{"compound": "hydrogenated a-SiC containing 42 atom % H (Si40C44H60 supercell)", "system": "reaction Si-H + CH3OH → Si-OCH3 + H2 of one molecule with one Si-H bond, attack at Si bearing 1 H and 3 C, leaving H attached to 1 Si, one 1.48 Å bond chosen as representative", "method": "transition-state theory on r2SCAN+rVV10", "remark": "not checked against measurements; the glass is a bond-switching model; no tunnelling or back reaction", "lg A at 900 °C (prefactor A in s⁻¹, incl. ZPVE contribution)": 13.0}
{"compound": "amorphous HfAl2O5", "system": "reaction Al-O + H2 → Al-H + H-O of one molecule with one Al-O bond, at one 1.73 Å bond picked for a low product, with the attacked Al bonded to 4 O, and the leaving O to 3 Al at angles of 116° and 125° to the bond", "method": "transition-state theory on r2SCAN+rVV10", "remark": "not checked against measurements; a learned potential made the glass; the attacked bond doesn't fully break; no tunnelling or back reaction", "lg A at 25 °C (prefactor A in s⁻¹, incl. ZPVE contribution)": 13.3, "lg A at 400 °C (prefactor A in s⁻¹, incl. ZPVE contribution)": 12.9, "lg A at 900 °C (prefactor A in s⁻¹, incl. ZPVE contribution)": 12.6}
{"compound": "a-CaMgSi2O6", "system": "reaction Mg-O + NH3 → Mg-NH2 + H-O of one molecule with one Mg-O bond, one 1.99 Å bond picked as representative, attacked Mg with 5 O and leaving O with 1 Si + 1 Mg + 1 Ca at 101°/114° to the bond", "method": "transition-state theory on r2SCAN+rVV10", "remark": "not checked against measurements; a learned potential made the glass; other bonds change too; includes the molecule's move from another atom, where it may react more easily; the product is barely a minimum; no tunnelling or back reaction", "lg A at 25 °C (prefactor A in s⁻¹, incl. ZPVE contribution)": 14.1, "lg A at 400 °C (prefactor A in s⁻¹, incl. ZPVE contribution)": 13.1, "lg A at 900 °C (prefactor A in s⁻¹, incl. ZPVE contribution)": 12.8}
{"compound": "a-Al3O3N", "system": "reaction Al-O + H2 → Al-H + H-O of one molecule with one Al-O bond, single site selected for low ETS, d(Al–O) = 1.74 Å, attacked Al bonded to 3 O + 1 N, leaving O to 3 Al, ∠Al–O–Al = 117° and 126° from this bond", "method": "transition-state theory on r2SCAN+rVV10", "remark": "not checked against measurements; a learned potential made the glass; the attacked bond doesn't fully break; no tunnelling or back reaction", "lg A at 25 °C (prefactor A in s⁻¹, incl. ZPVE contribution)": 13.3, "lg A at 400 °C (prefactor A in s⁻¹, incl. ZPVE contribution)": 12.8, "lg A at 900 °C (prefactor A in s⁻¹, incl. ZPVE contribution)": 12.5}
{"compound": "a-GeSe", "system": "reaction Ge-Se + HCl → Ge-Cl + H-Se of one molecule with one Ge-Se bond, one typical site, bond length 2.43 Å, attacked Ge bound to 2 Se and 1 Ge, leaving Se bound to 2 Ge with a bond angle of 104°", "method": "transition-state theory on r2SCAN+rVV10", "remark": "not checked against measurements; a learned potential made the glass; the attacked bond doesn't fully break; no tunnelling or back reaction", "lg A at 900 °C (prefactor A in s⁻¹, incl. ZPVE contribution)": 13.2}